binary-encounter-Bethe (BEB) theory on G0W0 levels//ωB97X-D3(BJ) predicts that gaseous PH2(SMe) (name: (methanethiolato)phosphine) (remark: not checked against measurements) has a Maxwellian electron-impact ionization rate coefficient at Te = 2 eV of 4.5e-16 m³/s, a Maxwellian electron-impact ionization rate coefficient at Te = 3 eV of 3.3e-15 m³/s, a Maxwellian electron-impact ionization rate coefficient at Te = 5 eV of 2e-14 m³/s and a Maxwellian electron-impact ionization rate coefficient at Te = 10 eV of 9.3e-14 m³/s.

binary-encounter-Bethe (BEB) theory on G0W0 levels//ωB97X-D3(BJ) gives gaseous Nb(O)H(OiPr)2 (name: hydridodiisopropoxooxoniobium) (remark: not checked against measurements) a Maxwellian electron-impact ionization rate coefficient at Te = 2 eV of 4.2e-16 m³/s, a Maxwellian electron-impact ionization rate coefficient at Te = 3 eV of 4.1e-15 m³/s, a Maxwellian electron-impact ionization rate coefficient at Te = 5 eV of 3.1e-14 m³/s and a Maxwellian electron-impact ionization rate coefficient at Te = 10 eV of 1.7e-13 m³/s.

binary-encounter-Bethe (BEB) theory on Hartree-Fock orbitals with an ωB97M-V threshold predicts that gaseous Cu(MeCp)2 (name: bis(methylcyclopentadienyl)copper) (remark: not checked against measurements; its ionization threshold is unsure) has a Maxwellian electron-impact ionization rate coefficient at Te = 2 eV of 1.5e-15 m³/s, a Maxwellian electron-impact ionization rate coefficient at Te = 3 eV of 8.8e-15 m³/s, a Maxwellian electron-impact ionization rate coefficient at Te = 5 eV of 4.5e-14 m³/s and a Maxwellian electron-impact ionization rate coefficient at Te = 10 eV of 2.1e-13 m³/s.

binary-encounter-Bethe (BEB) theory on G0W0 levels//ωB97X-D3(BJ) predicts that gaseous Al(NEt2)3 (name: tris(diethylamido)aluminium) (remark: not checked against measurements) has a Maxwellian electron-impact ionization rate coefficient at Te = 2 eV of 1.6e-15 m³/s, a Maxwellian electron-impact ionization rate coefficient at Te = 3 eV of 1.1e-14 m³/s, a Maxwellian electron-impact ionization rate coefficient at Te = 5 eV of 6.6e-14 m³/s and a Maxwellian electron-impact ionization rate coefficient at Te = 10 eV of 3.3e-13 m³/s.

binary-encounter-Bethe (BEB) theory on G0W0 levels//ωB97X-D3(BJ) predicts that gaseous OsF3 (name: osmium trifluoride) (remark: not checked against measurements) has a Maxwellian electron-impact ionization rate coefficient at Te = 2 eV of 1.2e-16 m³/s, a Maxwellian electron-impact ionization rate coefficient at Te = 3 eV of 1.1e-15 m³/s, a Maxwellian electron-impact ionization rate coefficient at Te = 5 eV of 8.2e-15 m³/s and a Maxwellian electron-impact ionization rate coefficient at Te = 10 eV of 4.8e-14 m³/s.

binary-encounter-Bethe (BEB) theory on G0W0 levels//ωB97X-D3(BJ) predicts that gaseous SbS2 (name: antimony disulfide) (remark: not checked against measurements) has a Maxwellian electron-impact ionization rate coefficient at Te = 2 eV of 7e-16 m³/s, a Maxwellian electron-impact ionization rate coefficient at Te = 3 eV of 4.9e-15 m³/s, a Maxwellian electron-impact ionization rate coefficient at Te = 5 eV of 2.7e-14 m³/s and a Maxwellian electron-impact ionization rate coefficient at Te = 10 eV of 1.2e-13 m³/s.

binary-encounter-Bethe (BEB) theory on G0W0 levels//ωB97X-D3(BJ) predicts that gaseous TiF2(NH2) (name: amidodifluorotitanium) (remark: not checked against measurements) has a Maxwellian electron-impact ionization rate coefficient at Te = 2 eV of 1.7e-16 m³/s, a Maxwellian electron-impact ionization rate coefficient at Te = 3 eV of 1.3e-15 m³/s, a Maxwellian electron-impact ionization rate coefficient at Te = 5 eV of 9e-15 m³/s and a Maxwellian electron-impact ionization rate coefficient at Te = 10 eV of 5e-14 m³/s.

binary-encounter-Bethe (BEB) theory on G0W0 levels//ωB97X-D3(BJ) predicts that gaseous Rh(Me-amd)(CO)2 (name: dicarbonyl(N,N'-dimethylacetamidinato)rhodium) (remark: not checked against measurements) has a Maxwellian electron-impact ionization rate coefficient at Te = 2 eV of 1.2e-15 m³/s, a Maxwellian electron-impact ionization rate coefficient at Te = 3 eV of 7.6e-15 m³/s, a Maxwellian electron-impact ionization rate coefficient at Te = 5 eV of 4.2e-14 m³/s and a Maxwellian electron-impact ionization rate coefficient at Te = 10 eV of 2e-13 m³/s.

binary-encounter-Bethe (BEB) theory on G0W0 levels//ωB97X-D3(BJ) gives gaseous Rh(CO) (name: carbonylrhodium) (remark: not checked against measurements) a Maxwellian electron-impact ionization rate coefficient at Te = 2 eV of 7.4e-16 m³/s, a Maxwellian electron-impact ionization rate coefficient at Te = 3 eV of 4.3e-15 m³/s, a Maxwellian electron-impact ionization rate coefficient at Te = 5 eV of 2.1e-14 m³/s and a Maxwellian electron-impact ionization rate coefficient at Te = 10 eV of 8.5e-14 m³/s.

binary-encounter-Bethe (BEB) theory on G0W0 levels//ωB97X-D3(BJ) predicts that gaseous BCl2(hmds) (name: (bis(trimethylsilyl)amino)dichloroborane) (remark: not checked against measurements) has a Maxwellian electron-impact ionization rate coefficient at Te = 2 eV of 6.7e-16 m³/s, a Maxwellian electron-impact ionization rate coefficient at Te = 3 eV of 6.4e-15 m³/s, a Maxwellian electron-impact ionization rate coefficient at Te = 5 eV of 4.6e-14 m³/s and a Maxwellian electron-impact ionization rate coefficient at Te = 10 eV of 2.5e-13 m³/s.

binary-encounter-Bethe (BEB) theory on G0W0 levels//ωB97X-D3(BJ) predicts that gaseous TaCl4(NHMe) (name: tetrachloro(methylamido)tantalum) (remark: not checked against measurements) has a Maxwellian electron-impact ionization rate coefficient at Te = 2 eV of 4.4e-16 m³/s, a Maxwellian electron-impact ionization rate coefficient at Te = 3 eV of 4.3e-15 m³/s, a Maxwellian electron-impact ionization rate coefficient at Te = 5 eV of 3.1e-14 m³/s and a Maxwellian electron-impact ionization rate coefficient at Te = 10 eV of 1.7e-13 m³/s.

binary-encounter-Bethe (BEB) theory on G0W0 levels//ωB97X-D3(BJ) gives gaseous ReS2 (name: rhenium disulfide) (remark: not checked against measurements) a Maxwellian electron-impact ionization rate coefficient at Te = 2 eV of 6.5e-16 m³/s, a Maxwellian electron-impact ionization rate coefficient at Te = 3 eV of 4.7e-15 m³/s, a Maxwellian electron-impact ionization rate coefficient at Te = 5 eV of 2.7e-14 m³/s and a Maxwellian electron-impact ionization rate coefficient at Te = 10 eV of 1.2e-13 m³/s.

binary-encounter-Bethe (BEB) theory on G0W0 levels//ωB97X-D3(BJ) gives gaseous SeMe(NHtBu) (name: (tert-butylamido)(methyl)selenium) (remark: not checked against measurements) a Maxwellian electron-impact ionization rate coefficient at Te = 2 eV of 8.6e-16 m³/s, a Maxwellian electron-impact ionization rate coefficient at Te = 3 eV of 5.8e-15 m³/s, a Maxwellian electron-impact ionization rate coefficient at Te = 5 eV of 3.4e-14 m³/s and a Maxwellian electron-impact ionization rate coefficient at Te = 10 eV of 1.6e-13 m³/s.

binary-encounter-Bethe (BEB) theory on Hartree-Fock orbitals with an ωB97M-V threshold gives gaseous PtMe2(PMe3) (name: dimethyl(trimethylphosphine)platinum) (remark: not checked against measurements) a Maxwellian electron-impact ionization rate coefficient at Te = 2 eV of 1e-15 m³/s, a Maxwellian electron-impact ionization rate coefficient at Te = 3 eV of 6.6e-15 m³/s, a Maxwellian electron-impact ionization rate coefficient at Te = 5 eV of 3.8e-14 m³/s and a Maxwellian electron-impact ionization rate coefficient at Te = 10 eV of 1.8e-13 m³/s.

binary-encounter-Bethe (BEB) theory on G0W0 levels//ωB97X-D3(BJ) predicts that gaseous SiH2(tBu) (name: (tert-butyl)dihydridosilicon) (remark: not checked against measurements) has a Maxwellian electron-impact ionization rate coefficient at Te = 2 eV of 5.2e-16 m³/s, a Maxwellian electron-impact ionization rate coefficient at Te = 3 eV of 3.8e-15 m³/s, a Maxwellian electron-impact ionization rate coefficient at Te = 5 eV of 2.4e-14 m³/s and a Maxwellian electron-impact ionization rate coefficient at Te = 10 eV of 1.2e-13 m³/s.

binary-encounter-Bethe (BEB) theory on G0W0 levels//ωB97X-D3(BJ) predicts that gaseous SnCl3(NMe2) (name: trichloro(dimethylamido)tin) (remark: not checked against measurements) has a Maxwellian electron-impact ionization rate coefficient at Te = 2 eV of 4.1e-16 m³/s, a Maxwellian electron-impact ionization rate coefficient at Te = 3 eV of 3.8e-15 m³/s, a Maxwellian electron-impact ionization rate coefficient at Te = 5 eV of 2.7e-14 m³/s and a Maxwellian electron-impact ionization rate coefficient at Te = 10 eV of 1.5e-13 m³/s.

binary-encounter-Bethe (BEB) theory on G0W0 levels//ωB97X-D3(BJ) gives gaseous Sb(tBu)Cl2 (name: (tert-butyl)dichloroantimony) (remark: not checked against measurements) a Maxwellian electron-impact ionization rate coefficient at Te = 2 eV of 5.7e-16 m³/s, a Maxwellian electron-impact ionization rate coefficient at Te = 3 eV of 4.8e-15 m³/s, a Maxwellian electron-impact ionization rate coefficient at Te = 5 eV of 3.2e-14 m³/s and a Maxwellian electron-impact ionization rate coefficient at Te = 10 eV of 1.7e-13 m³/s.

binary-encounter-Bethe (BEB) theory on G0W0 levels//ωB97X-D3(BJ) gives gaseous GeH2(GeH3) (name: (germyl)dihydridogermanium) (remark: not checked against measurements) a Maxwellian electron-impact ionization rate coefficient at Te = 2 eV of 5.1e-16 m³/s, a Maxwellian electron-impact ionization rate coefficient at Te = 3 eV of 3.5e-15 m³/s, a Maxwellian electron-impact ionization rate coefficient at Te = 5 eV of 1.9e-14 m³/s and a Maxwellian electron-impact ionization rate coefficient at Te = 10 eV of 8.7e-14 m³/s.

binary-encounter-Bethe (BEB) theory on G0W0 levels//ωB97X-D3(BJ) gives gaseous InMe(nPr) (name: methyl(propyl)indium) (remark: not checked against measurements) a Maxwellian electron-impact ionization rate coefficient at Te = 2 eV of 1e-15 m³/s, a Maxwellian electron-impact ionization rate coefficient at Te = 3 eV of 5.8e-15 m³/s, a Maxwellian electron-impact ionization rate coefficient at Te = 5 eV of 2.9e-14 m³/s and a Maxwellian electron-impact ionization rate coefficient at Te = 10 eV of 1.3e-13 m³/s.

binary-encounter-Bethe (BEB) theory on G0W0 levels//ωB97X-D3(BJ) predicts that gaseous MoCpCl(CO)2 (name: dicarbonylchloro(cyclopentadienyl)molybdenum) (remark: not checked against measurements; a ground state's spin is unsure) has a Maxwellian electron-impact ionization rate coefficient at Te = 2 eV of 1.2e-15 m³/s, a Maxwellian electron-impact ionization rate coefficient at Te = 3 eV of 7.4e-15 m³/s, a Maxwellian electron-impact ionization rate coefficient at Te = 5 eV of 4.1e-14 m³/s and a Maxwellian electron-impact ionization rate coefficient at Te = 10 eV of 1.9e-13 m³/s.

binary-encounter-Bethe (BEB) theory on G0W0 levels//ωB97X-D3(BJ) predicts that gaseous AlH2(OSiH3) (name: dihydrido(siloxo)aluminium) (remark: not checked against measurements) has a Maxwellian electron-impact ionization rate coefficient at Te = 2 eV of 1.7e-16 m³/s, a Maxwellian electron-impact ionization rate coefficient at Te = 3 eV of 1.7e-15 m³/s, a Maxwellian electron-impact ionization rate coefficient at Te = 5 eV of 1.2e-14 m³/s and a Maxwellian electron-impact ionization rate coefficient at Te = 10 eV of 6.8e-14 m³/s.

binary-encounter-Bethe (BEB) theory on G0W0 levels//ωB97X-D3(BJ) predicts that gaseous GeO(OH)2 (name: dihydroxooxogermanium) (remark: not checked against measurements) has a Maxwellian electron-impact ionization rate coefficient at Te = 2 eV of 1.2e-16 m³/s, a Maxwellian electron-impact ionization rate coefficient at Te = 3 eV of 1.2e-15 m³/s, a Maxwellian electron-impact ionization rate coefficient at Te = 5 eV of 8.7e-15 m³/s and a Maxwellian electron-impact ionization rate coefficient at Te = 10 eV of 5.1e-14 m³/s.

binary-encounter-Bethe (BEB) theory on G0W0 levels//ωB97X-D3(BJ) predicts that gaseous GeOBr2 (name: dibromooxogermanium) (remark: not checked against measurements) has a Maxwellian electron-impact ionization rate coefficient at Te = 2 eV of 2.6e-16 m³/s, a Maxwellian electron-impact ionization rate coefficient at Te = 3 eV of 2.5e-15 m³/s, a Maxwellian electron-impact ionization rate coefficient at Te = 5 eV of 1.7e-14 m³/s and a Maxwellian electron-impact ionization rate coefficient at Te = 10 eV of 9.1e-14 m³/s.

binary-encounter-Bethe (BEB) theory on G0W0 levels//ωB97X-D3(BJ) gives gaseous Nb(vinyl)F4 (name: tetrafluoro(vinyl)niobium) (remark: not checked against measurements) a Maxwellian electron-impact ionization rate coefficient at Te = 2 eV of 1.2e-16 m³/s, a Maxwellian electron-impact ionization rate coefficient at Te = 3 eV of 1.3e-15 m³/s, a Maxwellian electron-impact ionization rate coefficient at Te = 5 eV of 1.1e-14 m³/s and a Maxwellian electron-impact ionization rate coefficient at Te = 10 eV of 7e-14 m³/s.